| crystal | system | theory | remark | result |
|---|---|---|---|---|
| aqueous reaction HOCl + H16Si10 (SMILES [SiH2]1[SiH]2[SiH2][SiH]3[SiH2][SiH]1[SiH2][SiH]([SiH2]2)[SiH2]3) → HCl + H16OSi10 (SMILES O[SiH]1[SiH]2[SiH2][SiH]3[SiH2][SiH]([SiH2]2)[SiH2][SiH]1[SiH2]3) | undissociated molecules at 1 mol/L in pure water, no explicit solvent | ωB97M-V/SMD//B3LYP-D4 | checked against only a few measurements | reaction Gibbs energy Δ_rG at 25 °C -316.7 kJ mol⁻¹; electronic energy of reaction -324.5 kJ mol⁻¹ |
| the aqueous reaction H2O2 + Ga(OH)2(NHGaF(OH)(H2O))(H2O) → GaF(OH)(OOH)(H2O) + Ga(OH)2(NH2)(H2O) | undissociated molecules at 1 mol/L in pure water, no explicit solvent | PBE0-D3(BJ)/SMD//B3LYP-D4 | checked against only a few measurements | reaction Gibbs energy Δ_rG at 25 °C 17.0 kJ mol⁻¹ |
| formation of SiF3(OC(O)(CH3)) and SiH3(NHSiH3) from SiF3(N(SiH3)2) and CH3COOH in water | undissociated molecules at 1 mol/L in pure water, no explicit solvent | PBE0-D3(BJ)/SMD//B3LYP-D4 | checked against only a few measurements | reaction Gibbs energy Δ_rG at 25 °C 5.4 kJ mol⁻¹ |
| formation of CH4 and SiF2(OH)(ONH2) from SiF2(OH)(CH3) and NH2OH in aqueous solution | undissociated molecules at 1 mol/L in pure water, no explicit solvent | DLPNO-CCSD(T)/CBS//B3LYP-D4 plus ωB97M-V/SMD solvation | checked against only a few measurements | reaction Gibbs energy Δ_rG at 25 °C -73.2 kJ mol⁻¹ |
| formation of Ge(OOH)(GeH3)3 and GeH3(OH) from H2O2 and Ge(GeH3)3(OGeH3) in aqueous solution | undissociated molecules at 1 mol/L in pure water, no explicit solvent | PBE0-D3(BJ)/SMD//B3LYP-D4 | checked against only a few measurements | reaction Gibbs energy Δ_rG at 25 °C -0.5 kJ mol⁻¹ |
| aqueous reaction HF + H16Ge10O (SMILES [OH][Ge]12[GeH2][GeH]3[GeH2][GeH]([GeH2][GeH]([GeH2]3)[GeH2]1)[GeH2]2) → H17FGe10O (SMILES [OH][Ge]1([F])[GeH2][GeH]2[GeH2][GeH]([GeH3])[GeH2][GeH]([GeH2]2)[GeH2]1) | undissociated molecules at 1 mol/L in pure water, no explicit solvent | r²SCAN-D4/SMD//B3LYP-D4 | checked against only a few measurements; the continuum hydrates HF too weakly | reaction Gibbs energy Δ_rG at 25 °C -11.4 kJ mol⁻¹ |
| the aqueous reaction HCl + Mo(O)2(OH)(NHMo(O)2(OH)) → Mo(O)2(OH)(NH2) + Mo(O)2Cl(OH) | undissociated molecules at 1 mol/L in pure water, no explicit solvent | DLPNO-CCSD(T)/CBS//B3LYP-D4 plus ωB97M-V/SMD solvation | checked against only a few measurements | reaction Gibbs energy Δ_rG at 25 °C -91.7 kJ mol⁻¹ |
| formation of HCl and SiH2(OH)(OSbH2) from HOCl and SiH2(OH)(SbH2) in aqueous solution | undissociated molecules at 1 mol/L in pure water, no explicit solvent | ωB97M-V/C-PCM//B3LYP-D4 | checked against only a few measurements | reaction Gibbs energy Δ_rG at 25 °C -333.2 kJ mol⁻¹ |
| formation of Si(OH)(GeH3)2(ONH2) and GeH4 from NH2OH and Si(OH)(GeH3)3 in aqueous solution | undissociated molecules at 1 mol/L in pure water, no explicit solvent | PBE0-D3(BJ)/SMD//B3LYP-D4 | checked against only a few measurements | reaction Gibbs energy Δ_rG at 25 °C -57.9 kJ mol⁻¹ |
| formation of SiH2(GeH3)(ONH2) and H2 from NH2OH and SiH3(GeH3) in aqueous solution | undissociated molecules at 1 mol/L in pure water, no explicit solvent | r²SCAN-D4/SMD//B3LYP-D4 | checked against only a few measurements | reaction Gibbs energy Δ_rG at 25 °C -44.9 kJ mol⁻¹ |
| the aqueous reaction Si(OH)3(OB(OH)2) + H2O2 → B(OH)3 + Si(OH)3(OOH) | undissociated molecules at 1 mol/L in pure water, no explicit solvent | ωB97M-V/C-PCM//B3LYP-D4 | checked against only a few measurements | reaction Gibbs energy Δ_rG at 25 °C 13.4 kJ mol⁻¹ |
| transformation of H3PO4 + Sn(OH)3(OSnF3) into SnF3(OP(O)(OH)2) + Sn(OH)4 with H2O as the solvent | undissociated molecules at 1 mol/L in pure water, no explicit solvent | r²SCAN-D4/SMD//B3LYP-D4 | checked against only a few measurements | reaction Gibbs energy Δ_rG at 25 °C 10.8 kJ mol⁻¹ |
| the aqueous reaction H2O + In(OH)2(NHInF2(H2O))(H2O) → In(OH)2(NH2)(H2O) + InF2(OH)(H2O) | undissociated molecules at 1 mol/L in pure water, no explicit solvent | ωB97M-V/C-PCM//B3LYP-D4 | checked against only a few measurements | reaction Gibbs energy Δ_rG at 25 °C 14.7 kJ mol⁻¹ |
| formation of Ge(ONH2)(SiH3)3 and H2 from NH2OH and GeH(SiH3)3 in aqueous solution | undissociated molecules at 1 mol/L in pure water, no explicit solvent | r²SCAN-D4/SMD//B3LYP-D4 | checked against only a few measurements | reaction Gibbs energy Δ_rG at 25 °C 15.1 kJ mol⁻¹ |
| formation of SiF2(ONH2)(SiH3) and H2 from SiHF2(SiH3) and NH2OH in aqueous solution | undissociated molecules at 1 mol/L in pure water, no explicit solvent | DLPNO-CCSD(T)/CBS//B3LYP-D4 plus ωB97M-V/SMD solvation | checked against only a few measurements | reaction Gibbs energy Δ_rG at 25 °C -79.8 kJ mol⁻¹ |
| the aqueous reaction HBr + Cd(OH)(SH)(H2O)2 → H2S + CdBr(OH)(H2O)2 | undissociated molecules at 1 mol/L in pure water, no explicit solvent | r²SCAN-D4/SMD//B3LYP-D4 | checked against only a few measurements | reaction Gibbs energy Δ_rG at 25 °C -62.3 kJ mol⁻¹ |
| the aqueous reaction CH3C(O)OOH + SiF3(SiH2PH2) → CH3COOH + SiF3(OSiH2PH2) | undissociated molecules at 1 mol/L in pure water, no explicit solvent | DLPNO-CCSD(T)/CBS//B3LYP-D4 plus ωB97M-V/SMD solvation | checked against only a few measurements | reaction Gibbs energy Δ_rG at 25 °C -549.9 kJ mol⁻¹ |
| the aqueous reaction SiH2(NH2)(SiH3) + H2O2 → SiH2(NH2)(OSiH3) + H2O | undissociated molecules at 1 mol/L in pure water, no explicit solvent | DLPNO-CCSD(T)/CBS//B3LYP-D4 plus ωB97M-V/SMD solvation | checked against only a few measurements | reaction Gibbs energy Δ_rG at 25 °C -543.8 kJ mol⁻¹ |
| the aqueous reaction H2O2 + Si(OSiH3)3(NHSiH3) → SiH3(NH2) + Si(OOH)(OSiH3)3 | undissociated molecules at 1 mol/L in pure water, no explicit solvent | r²SCAN-D4/SMD//B3LYP-D4 | checked against only a few measurements | reaction Gibbs energy Δ_rG at 25 °C -13.9 kJ mol⁻¹ |
| reaction of Si(OH)3(NHSi(OH)3) with H2O2 in water to yield Si(OH)3(NH2) and Si(OH)3(OOH) | undissociated molecules at 1 mol/L in pure water, no explicit solvent | DLPNO-CCSD(T)/CBS//B3LYP-D4 plus ωB97M-V/SMD solvation | checked against only a few measurements | reaction Gibbs energy Δ_rG at 25 °C -17.5 kJ mol⁻¹ |
| formation of H2SO4 and Si(GeH3)3(OGeH3) from S(O)2(OH)(OOH) and Si(GeH3)4 in aqueous solution | undissociated molecules at 1 mol/L in pure water, no explicit solvent | LC-ωPBE-D3(BJ)/SMD//B3LYP-D4 | checked against only a few measurements | reaction Gibbs energy Δ_rG at 25 °C -417.8 kJ mol⁻¹ |
| formation of Si(NH2)3(OOH) and SiH3(OH) from Si(NH2)3(OSiH3) and H2O2 in aqueous solution | undissociated molecules at 1 mol/L in pure water, no explicit solvent | DLPNO-CCSD(T)/CBS//B3LYP-D4 plus ωB97M-V/SMD solvation | checked against only a few measurements | reaction Gibbs energy Δ_rG at 25 °C 22.6 kJ mol⁻¹ |
| the aqueous reaction H2O + Zn(OH)(SH)(H2O)2 → H2S + Zn(OH)2(H2O)2 | undissociated molecules at 1 mol/L in pure water, no explicit solvent | LC-ωPBE-D3(BJ)/SMD//B3LYP-D4 | checked against only a few measurements | reaction Gibbs energy Δ_rG at 25 °C 49.7 kJ mol⁻¹ |
| formation of SnF3Cl and Sn(OH)3(NH2) from HCl and Sn(OH)3(NHSnF3) in aqueous solution | undissociated molecules at 1 mol/L in pure water, no explicit solvent | DLPNO-CCSD(T)/CBS//B3LYP-D4 plus ωB97M-V/SMD solvation | checked against only a few measurements | reaction Gibbs energy Δ_rG at 25 °C -43.5 kJ mol⁻¹ |